Compound; Case; Functional; Remark; Result
O vacancy near the amorphous Hf0.5Zr0.5O2/amorphous SiO2 interface; 5.4 Å into the amorphous SiO2 from interface 1, total charge 0, reaction: Si-Si + H2 → Si-H + H-Si; HISS + transition-state theory with a kT/h prefactor; "one path at one site in one model; not checked against measurements"; "log10 of the ZPE-corrected forward rate constant in s⁻¹ at 125 °C -32.7; log10 of the ZPE-corrected forward rate constant in s⁻¹ at 400 °C -13.8"
O vacancy near the amorphous Al2O3/β-Ga2O3(-201) interface; 1.0 Å into the amorphous Al2O3 from interface 2, total charge 0, reaction: the O vacancy + H2 → 2 H on its cations; HISS + transition-state theory with a kT/h prefactor; "one path at one site in one model; not checked against measurements"; "log10 of the ZPE-corrected forward rate constant in s⁻¹ at 125 °C -1.1; log10 of the ZPE-corrected forward rate constant in s⁻¹ at 400 °C 4.9; log10(k_rev/s⁻¹) with zero-point energy correction at 125 °C -26.8; log10(k_rev/s⁻¹) with zero-point energy correction at 400 °C -10.4"
regular Si-O bond near the interface of SiO2 on relaxed Si0.25Ge0.75(001); 0.4 Å into the Si0.25Ge0.75 from interface 1, total charge 0, reaction: Si-O + H2 → Si-H + H-O; r²SCAN + transition-state theory with a kT/h prefactor; "one path at one site in one model; not checked against measurements"; "log10 of the ZPE-corrected forward rate constant in s⁻¹ at 125 °C -15.0; log10 of the ZPE-corrected forward rate constant in s⁻¹ at 400 °C -3.4"
oxygen vacancy close to the Si(001)–SiO2 interface in structural model 3; 5.7 Å into the amorphous SiO2 from interface 1, total charge 0, reaction: Si-Si + H2O → Si-OH + H-Si; HSE06 + transition-state theory with a kT/h prefactor; "one path at one site in one model; not checked against measurements"; "log10 of the ZPE-corrected forward rate constant in s⁻¹ at 125 °C -2.0; log10 of the ZPE-corrected forward rate constant in s⁻¹ at 400 °C 4.3; log10(k_rev/s⁻¹) with zero-point energy correction at 125 °C -26.4; log10(k_rev/s⁻¹) with zero-point energy correction at 400 °C -10.1"
threefold-coordinated Si atom with one dangling bond and three N neighbours, near the interface between Si3N4 and the polar faces of Al0.25Ga0.75N; 5.1 Å into the amorphous Si3N4 from interface 2, the N face, (000-1), of Al0.25Ga0.75N against Si3N4, total charge 0, reaction: among the atoms of Si-H + NH3, a step that breaks Si-H, Si-H and N-H and forms Si-H, Si-H and H-N; RPBE + transition-state theory with a kT/h prefactor; "one path at one site in one model; a more direct path may be much lower; not checked against measurements"; "log10 of the ZPE-corrected forward rate constant in s⁻¹ at 125 °C -10.7; log10 of the ZPE-corrected forward rate constant in s⁻¹ at 400 °C -0.8; log10(k_rev/s⁻¹) with zero-point energy correction at 125 °C -10.7; log10(k_rev/s⁻¹) with zero-point energy correction at 400 °C -0.8"
a regular C-O bond near the interface of SiO2 on 4H-SiC(1-100); 0.4 Å into the amorphous SiO2 from interface 1, total charge 0, reaction: C-O + H2O → C-OH + H-O; RPBE + transition-state theory with a kT/h prefactor; "one path at one site in one model; may include a change elsewhere in the stack; the reactants have a lower arrangement; not checked against measurements"; "log10 of the ZPE-corrected forward rate constant in s⁻¹ at 125 °C -8.2; log10 of the ZPE-corrected forward rate constant in s⁻¹ at 400 °C 0.6"
SiO2 on Si0.75Ge0.25(110) strained to Si; Si dangling bond (backed by three Si, a centre of the Pb family) near the interface, 0.7 Å into the Si0.75Ge0.25 from interface 2, total charge 0, reaction: Si-H + HF → Si-F + H2; HSE06 + transition-state theory with a kT/h prefactor; "one path at one site in one model; an end point may not be fully relaxed; the path dips below its start; not checked against measurements"; "log10 of the ZPE-corrected forward rate constant in s⁻¹ at 125 °C -3.6; log10 of the ZPE-corrected forward rate constant in s⁻¹ at 400 °C 3.4"
gallium dangling bond back-bonded to three arsenic atoms near the interface of Al2O3 with the (110) surface of In0.5Ga0.5As; 1.2 Å into the In0.5Ga0.5As from interface 1, the upper (110) face of In0.5Ga0.5As against Al2O3, total charge +1, reaction: Ga-H + H in a bond of the channel → bare Ga + H2; r²SCAN + transition-state theory with a kT/h prefactor; "one path at one site in one model; the bonds that change differ from those named; the reactants have a lower arrangement; not checked against measurements"; "log10 of the ZPE-corrected forward rate constant in s⁻¹ at 125 °C 4.7; log10 of the ZPE-corrected forward rate constant in s⁻¹ at 400 °C 8.3"
Si3≡C• dangling bond near the Al2O3/4H-SiC(0001) interface; 0.9 Å into the 4H-SiC from interface 2, the C face, (000-1), of 4H-SiC against Al2O3, total charge 0, reaction: C-H + H′2 → C-H′ + HH′; HSE06 + transition-state theory with a kT/h prefactor; "one path at one site in one model; more than one step, with one saddle converged; this method missed its lab check"; "log10 of the ZPE-corrected forward rate constant in s⁻¹ at 125 °C -4.6; log10 of the ZPE-corrected forward rate constant in s⁻¹ at 400 °C 2.8; log10(k_rev/s⁻¹) with zero-point energy correction at 125 °C -4.5; log10(k_rev/s⁻¹) with zero-point energy correction at 400 °C 2.8"
V_O defect in the vicinity of the interface between a-Al2O3 and the (11-20) surface of ZnO; 5.5 Å into the ZnO from interface 1, total charge 0, reaction: the O vacancy + H2 → 2 H on its cations; r²SCAN+rVV10 + transition-state theory with a kT/h prefactor; "one path at one site in one model; not checked against measurements"; "log10 of the ZPE-corrected forward rate constant in s⁻¹ at 125 °C 9.0; log10 of the ZPE-corrected forward rate constant in s⁻¹ at 400 °C 10.8; log10(k_rev/s⁻¹) with zero-point energy correction at 125 °C -5.0; log10(k_rev/s⁻¹) with zero-point energy correction at 400 °C 2.6"
C dangling bond (backed by three C) near the SiO2/diamond(111) interface; 0.7 Å into the diamond from interface 1, total charge 0, reaction: C• + H2 → C-H + H; HSE06 + transition-state theory with a kT/h prefactor; "one path at one site in one model; not checked against measurements"; "log10 of the ZPE-corrected forward rate constant in s⁻¹ at 125 °C 6.7; log10 of the ZPE-corrected forward rate constant in s⁻¹ at 400 °C 9.5; log10(k_rev/s⁻¹) with zero-point energy correction at 125 °C 6.6; log10(k_rev/s⁻¹) with zero-point energy correction at 400 °C 9.4"
a regular O atom near the interface of amorphous SiO2 on rutile SnO2(101); 1.9 Å into the amorphous SiO2 from interface 1, total charge +1, reaction: O-H → H on another O, sought towards the channel's middle; r²SCAN + transition-state theory with a kT/h prefactor; "one path at one site in one model; a route with other bond changes is lower; not checked against measurements"; "log10 of the ZPE-corrected forward rate constant in s⁻¹ at 125 °C 0.8; log10 of the ZPE-corrected forward rate constant in s⁻¹ at 400 °C 6.0; log10(k_rev/s⁻¹) with zero-point energy correction at 125 °C 10.6; log10(k_rev/s⁻¹) with zero-point energy correction at 400 °C 11.8"
trivalent silicon center bonded to two Si and one O near the interface of (001) silicon with a SiO2 interlayer capped by HfO2 (model 2); 0.5 Å into the Si from interface 4, the lower (001) face of Si against SiO2, total charge 0, reaction: Si-H → H in one of that atom's back bonds; HSE06 + transition-state theory with a kT/h prefactor; "one path at one site in one model; this method missed its lab check"; "log10 of the ZPE-corrected forward rate constant in s⁻¹ at 125 °C -12.2; log10 of the ZPE-corrected forward rate constant in s⁻¹ at 400 °C -1.7"
an O vacancy near the interface of SiO2 on Si0.5Ge0.5(001) strained to Si; 2.0 Å into the amorphous SiO2 from interface 1, total charge 0, reaction: Si-Si + HF → Si-F + H-Si; r²SCAN + transition-state theory with a kT/h prefactor; "one path at one site in one model; an end point may not be fully relaxed; more than one step, with one saddle converged; not checked against measurements"; "log10 of the ZPE-corrected forward rate constant in s⁻¹ at 125 °C 1.5; log10 of the ZPE-corrected forward rate constant in s⁻¹ at 400 °C 6.4"
oxygen vacancy near the a-HfO2/a-SiO2 interface (model 2); 0.6 Å into the amorphous SiO2 from interface 1, total charge 0, reaction: the O vacancy + H2 → 2 H on its cations; HISS + transition-state theory with a kT/h prefactor; "one path at one site in one model; the bonds that change differ from those named; not checked against measurements"; "log10 of the ZPE-corrected forward rate constant in s⁻¹ at 125 °C -16.9; log10 of the ZPE-corrected forward rate constant in s⁻¹ at 400 °C -4.5; log10(k_rev/s⁻¹) with zero-point energy correction at 125 °C -21.4; log10(k_rev/s⁻¹) with zero-point energy correction at 400 °C -7.2"
V_N near the Al2O3/GaN(0001) interface; 3.5 Å into the GaN from interface 2, the N face, (000-1), of GaN against Al2O3, total charge +2, reaction: H in the N vacancy → the vacancy + H on a nearby anion; HSE06 + transition-state theory with a kT/h prefactor; "one path at one site in one model; not checked against measurements"; "log10 of the ZPE-corrected forward rate constant in s⁻¹ at 125 °C -18.1; log10 of the ZPE-corrected forward rate constant in s⁻¹ at 400 °C -5.2; log10(k_rev/s⁻¹) with zero-point energy correction at 125 °C -2.3; log10(k_rev/s⁻¹) with zero-point energy correction at 400 °C 4.2"